First-principles data

r2SCAN ΔSCF on r2SCAN+rVV10 geometries gives a surface Ir atom (bonded to 9 Ir, and to Cl of the adsorbate; 1.2 Å below the adsorbate-free surface's top heavy atom) beside intact adsorbed SiMeCl3 on Ir(111), with a quarter layer of O in fcc hollows (2×2) (coverage 0.98 per nm²) (remark: its lab check passed, but had no case like this; at best metastable, as a reacted form is lower) an Ir 4f7/2 BE (vs. E$_F$, one-point calibration to experiment) of 60.26 eV, an E$_B$(Ir 4f7/2) − E$_B$(substrate Ir 4f7/2) of -0.55 eV, an Ir 4f7/2 initial-state shift vs. the substrate line of -0.55 eV and a core-hole screening contribution to the Ir 4f7/2 BE shift relative to the substrate signal of 0.00 eV.